Simulation summary

Formula; Space group; System; Theory; Remark; Surface formation energy [J m⁻²]; experimental value
MnFeSe2(11-20) surface; #164; 7.6 Å thick layer; DFT-PBE; -; 0.59; -
Ta3MoCo2(110) surface; #42; 6.4 Å thick layer; DFT-r2SCAN; doubtful: it includes the strain energy of another functional's geometry; 3.09; -
MoFeP(001) surface; #62; 13.3 Å thick layer; PET-OMat-S (machine-learned potential); -; 2.57; -
AgAl3; C2/m; (010) surface, 5.9 Å film; DFT-PBE; -; 0.87; -
SrCaTe2(110) surface; #123; 9.7 Å thick layer; DFT-r2SCAN; -; 0.33; -
SnGeO4; P21/c; (001) surface, 5.1 Å film; rigid-ion Morse (force field); -; 1.89; -
InGaAl2N4(100) surface; #82; 11.5 Å thick layer; SevenNet-l3i5 (machine-learned potential); -; 2.38; -
Ti2CN; Pmmn; (001) surface, 18.1 Å film; DFT-PBE; doubtful: it includes the strain energy of another functional's geometry; 3.68; -
TaWGe2Si2(010) surface; #38; 9.3 Å thick layer; DFT-PBEsol; -; 2.20; -
CrB-type VB(001) surface; -; 4.5 Å thick layer; DFT-PBEsol; doubtful: it includes the strain energy of another functional's geometry; 4.23; -
LuCuS2(11-20) surface; #156; 3.8 Å thick layer; PET-OMAD-S (machine-learned potential); -; 0.57; -
LaYO3(010) surface; #12; 3.8 Å thick layer; SevenNet-0 (machine-learned potential); -; 0.86; -
SiO2(010) surface; #9; 8.8 Å thick layer; PET-MAD-S 1.6 (machine-learned potential); -; 1.94; SiO2 (phase not stated): mean surface energy 0.287 J/m² (surface free energy in vacuo)
In2GaP3(11-20) surface; #156; 6.1 Å thick layer; DFT-r2SCAN; -; 0.77; -
Cu(110) surface; #225; 5.0 Å thick layer; DFT-PBE; doubtful: it includes the strain energy of another functional's geometry; 1.53; Cu (Fm-3m): mean surface energy 1.67 J/m²
Ti2ZrCN2(110) surface; #139; 8.8 Å thick layer; DFT-r2SCAN; -; 1.21; -